DFT results

Crystal	Space group	Case	Functional	Remark	Log10 of the permeability in atoms/(m s) (100 °C)	Log10 of the permeability in atoms/(m s) (400 °C)	Log10 of the permeability in atoms/(m s) (800 °C)
Ag	Fm-3m, No. 225	diffusion of interstitial fluorine, under 1 bar of F2, as if the solution stayed dilute and no compound formed	PBEsol + harmonic transition-state theory on rescaled r²SCAN geometries and vibrations	not checked against measurements; beyond the dilute limit, so only a formal value	22.1	20.4	19.7
TiN	Fm-3m	S migration by the interstitial mechanism, at rest S takes a site of N and pushes that atom out, under 1 bar each of H2S and H2, as if the solution stayed dilute and no compound formed	PBEsol + harmonic transition-state theory on rescaled r²SCAN geometries and vibrations	not checked against measurements; the small cell strains the interstitial, raising its energy; the small cell strains the saddle, raising its energy	-117.2	-56.0	-27.5